{"formula": "Si0.5Ge0.5(100), with OH on each dimer's Si and H on its Ge, on alternate sides of the row", "case": "etch step (*Ge)2(*GeH)Si(OH) + H2O(g) → (*Ge)(*GeH)Si(OH)2 + *GeH (H2O breaking the Si-Ge back bond), at the Si that starts bonded to O at 1.66, Ge at 2.38, Ge at 2.39 and Ge at 2.46 Å, whose 2.39 Å bond breaks, 1.22 nm² cell", "xc": "r²SCAN+rVV10", "remark": "its k-points omit Γ, so the gap may be too wide; one random arrangement of the alloy", "pre-reaction highest occupied energy level of the slab with respect to vacuum [eV]": -4.72, "vacuum-referenced lowest unoccupied eigenvalue of the slab prior to the step [eV]": -3.23}